Computed values

Formula & Symmetry & Method & Remark & Mixing enthalpy with respect to R3m Li$_{3}$TaSSe$_{3}$ and R3m Na$_{3}$TaSSe$_{3}$ [meV per atom] \\
\hline
monoclinic NaLi$_{2}$TaSSe$_{3}$ & Cm & LDA & doubtful: it includes the strain energy of another functional's geometry & -3.637 \\